| formula | symmetry | system | theory | result |
|---|---|---|---|---|
| tetragonal Ta<sub>4</sub>Pt<sub>5</sub>Zn | P4/mmm | Pd<sub>Pt</sub> center (site 1 of 3), 20% Pd-doped | r2SCAN+SOC | DOS within ~0.4 eV of E<sub>F</sub> 0.505 states/eV per atom |
| trigonal Sr<sub>3</sub>TiFe<sub>2</sub>O<sub>9</sub> | P-3m1 | - | DFT-HSE06 | DOS within ~0.4 eV of E<sub>F</sub> 0.056 states/eV per atom; spin polarization P close to the Fermi level 82.40 %; maximum site-projected spin moment 3.619 Bohr magnetons |
| trigonal TiNiGe | P31m | - | MS2 | DOS within ~0.4 eV of E<sub>F</sub> 0.638 states/eV per atom |
| tetragonal Hf<sub>4</sub>Ir<sub>3</sub>Zn | I4/mmm | neutral Hf<sub>Zn</sub> center, calculated in a cell of 32 atoms | DFT-PBEsol | DOS within ~0.4 eV of E<sub>F</sub> 0.683 states/eV per atom |
| trigonal Zr<sub>2</sub>Pd<sub>3</sub>NiAl<sub>2</sub> | P3m1 | neutral v<sub>Al</sub> center (next to 3 Ni and 3 Pd), calculated in a cell of 32 atoms | DFT-HSE06 | DOS within ~0.4 eV of E<sub>F</sub> 0.462 states/eV per atom |
| orthorhombic Y<sub>5</sub>Bi<sub>4</sub>Sb | Immm | - | DFT-PBEsol | DOS within ~0.4 eV of E<sub>F</sub> 0.178 states/eV per atom |
| tetragonal FeBi<sub>2</sub>O<sub>6</sub> | P4<sub>2</sub>/mnm | As<sub>Bi</sub> center, 1 in every 8 substituted | DFT-HSE06 | DOS within ~0.4 eV of E<sub>F</sub> 0.066 states/eV per atom; spin polarization P close to the Fermi level -29.96 %; total magnetic moment per cell 16.86 Bohr magnetons; maximum site-projected spin moment 4.094 Bohr magnetons |
| C15 NbCo2 | Fd-3m | Li substituting for Nb, 1 in 8 | OFR2 | DOS within ~0.4 eV of E<sub>F</sub> 1.394 states/eV per atom; spin polarization P close to the Fermi level -13.67 % |
| monoclinic Pd<sub>2</sub>Au<sub>7</sub>CuSn<sub>6</sub> | Pm | Ag<sub>Au</sub> center (site 6 of 7), 1 in every 14 substituted | r2SCAN+SOC | DOS within ~0.4 eV of E<sub>F</sub> 0.337 states/eV per atom |
| orthorhombic MgScPt | Pnma | - | v2-sregTM | DOS within ~0.4 eV of E<sub>F</sub> 0.625 states/eV per atom |
| hexagonal CaAg<sub>6</sub>Ga<sub>4</sub> | P-6m2 | Zn<sub>Ga</sub> center (10-fold site), 25% Zn-doped | vdW-DF3-opt1 | DOS within ~0.4 eV of E<sub>F</sub> 0.360 states/eV per atom |
| trigonal TaMoSSe<sub>3</sub> | P3m1 | Sb<sub>S</sub> center (next to 3 Mo), 1 in every 6 substituted | optB88-vdW | DOS within ~0.4 eV of E<sub>F</sub> 0.494 states/eV per atom |